GaN, Sb_N, charge +1, spin 1/2, about C1 symmetry, nucleus: Ga with 3 N at 1.91 to 1.94 Å and 1 Sb at 2.42 Å, 2.42 Å from the atom with the most spin by HSE06 → ⁶⁹Ga quadrupole coupling constant 24.8 MHz, η 0.47, net spin within the atom's Voronoi cell 0.030 electrons, s contribution to the site's PAW-sphere spin magnetisation -0.001 electrons, p-projected spin magnetization within the atom's PAW sphere 0.012 electrons, d-orbital spin population in the atom's PAW sphere 0.008 electrons